Calculated properties

Formula, Space group, Theory, Energy width ΔE of the hyperbolic window [eV], Average interband ε₂ between 800 and 2500 nm
MgZr4Pd5, P4/mmm, r2SCAN, 0.00, 34
tetragonal CaIrPdSi₂, "I4̄m2, tetragonal", r2SCAN, 0.00, 34
orthorhombic In₄SnBi, "Pmmn, orthorhombic", r2SCAN, 0.00, 90
Sr2Ni5Si4, C2/m, r2SCAN, 0.00, 25